Q: What does HSE06 give for a neutral Ni-on-Ge antisite in Mn2Ni3Ge in R-3m (24-atom cell)?
A: The density of states within about 0.4 eV of the Fermi energy is 0.371 states/eV per atom, the DOS spin polarization near E_F is -31.07 %, the net μ_spin per cell is 40.97 μB and the max. atomic spin moment m_s is 4.296 μB.

Q: What does HISS give for substitutional aluminum on the indium site in TiAuIn2 in P4/mmm, No. 123 (1 of 16 replaced)?
A: The density of states within about 0.4 eV of the Fermi energy is 0.444 states/eV per atom.

Task: estimate the MVS result for Pt4SSe4Te3 in Pm, No. 6.
Answer: density of states within about 0.4 eV of the Fermi energy 0.241 states/eV per atom

Task: estimate the LDA result for substitutional vanadium on the molybdenum site in MoFeGa in P-62m, No. 189 (1 of 9 replaced) (remark: doubtful: the average over energy may be far from the value at the Fermi level itself, and can even change the other way).
Answer: density of states within about 0.4 eV of the Fermi energy 0.568 states/eV per atom